Compound & Space group & Method & Remark & Result & experiment \\
\hline
EuB$_2$Se$_4$ & #97 & r2SCAN meta-GGA & - & calculated minimum direct band gap 0.08 eV & - \\
orthorhombic YF$_3$ & #62 & GW (G0W0@r2SCAN) & - & calculated minimum direct band gap 12.26 eV; VBM quasiparticle weight Z 0.81; Z(CBM) 0.87; calculated E$_{gap}$ with SO coupling 12.25 eV; calculated min. direct gap (incl. SOC) 12.25 eV & - \\
Sr$_2$ScF$_7$ & #14 & HSE06 hybrid DFT & - & calculated minimum direct band gap 9.04 eV; calculated E$_{gap}$ with SO coupling 9.00 eV & - \\
Na$_2$TbInCl$_6$ & #146 & HSE06 hybrid DFT & 4f levels left out & calculated minimum direct band gap 4.60 eV & - \\
Al$_2$Si$_2$O$_7$ & #12 & r2SCAN meta-GGA & - & calculated minimum direct band gap 6.22 eV & - \\
La2(SO4)3 & C2/c & HSE06 hybrid DFT & - & calculated minimum direct band gap 7.45 eV; calculated E$_{gap}$ with SO coupling 7.39 eV & - \\
AuCr2HS4 & P-6m2 & HSE06 hybrid DFT & - & calculated minimum direct band gap 2.96 eV; calculated E$_{gap}$ with SO coupling 2.11 eV & - \\
Rb$_2$Li$_2$ZrS$_4$ & #12 & HSE06 hybrid DFT & - & calculated minimum direct band gap 2.26 eV; calculated E$_{gap}$ with SO coupling 2.25 eV & - \\
Na$_2$CeMnS$_4$ & #74 & r2SCAN meta-GGA & - & calculated minimum direct band gap 0.39 eV & - \\
CsNpTe$_2$Cl & #11 & HSE06 hybrid DFT & - & calculated minimum direct band gap 1.47 eV & - \\
tetragonal BiOCl & - & HSE06 hybrid DFT & - & calculated minimum direct band gap 4.12 eV; calculated E$_{gap}$ with SO coupling 3.23 eV; calculated min. direct gap (incl. SOC) 3.74 eV & smallest direct gap 3.5 eV (298 K, optical absorption), band gap 3.21 eV (undoped) \\
Na2PbAt4 & Cmmm & HSE06 hybrid DFT & - & calculated minimum direct band gap 3.10 eV; calculated E$_{gap}$ with SO coupling 2.01 eV; calculated min. direct gap (incl. SOC) 2.05 eV & - \\